Simulation summary

| compound | symmetry | method | remark | mixing enthalpy with respect to P63mc CdS and P63mc CdO [meV/atom] |
|---|---|---|---|---|
| Cd4SO3 | Cm | vdW-DF-cx | doubtful: it includes the strain energy of another functional's geometry | 50.00 |